SiO2(101) (α-cristobalite, single SiOH: 4.9 nm⁻²), O atom (in C4H12NO3Si; bonded to O and Si; accepting an H bond from O) of the adsorbed product of the step O-SiH2(NEt2)* + O3 → O-SiH(NEt2)(OOOH)* (earlier: SiH2(NEt2)2 binds at O-H and loses NEt2 as HNEt2), coverage 0.61 per nm² / HSE06 ΔSCF on r²SCAN+rVV10 geometries (remark: not checked against measurements; the product may have lower forms; less sure, as electrons probably drifted into a level that the hole pulls down) / O 1s core-level shift (CLS) from O bonded to O in the free O3 molecule -2.79 eV
hydroxylated (0001) surface of hexagonal La2O3 with 10.0 OH groups per nm², O atom (in C7H12HfNO; bonded to H and Hf, and to La of the surface; accepting an H bond from O) of the adsorbed product of the step O-Hf(C5H5)(NMe2)2* + H2O → O-Hf(C5H5)(NMe2)(OH)* + HNMe2 (earlier: HfCp(NMe2)3 binds at O-H and loses NMe2 as HNMe2), coverage 0.83 per nm² / r²SCAN ΔSCF on r²SCAN+rVV10 geometries (remark: its lab check passed, but had no case like this; one of several forms of this termination; the surface is metastable, as it has a lower form; the substrate's O line converged slowly; the product may have lower forms; a little less sure, as it converged slowly) / ΔEB(O 1s) relative to the substrate line 2.97 eV / final-state contribution to the O 1s core-level shift relative to the substrate peak 1.44 eV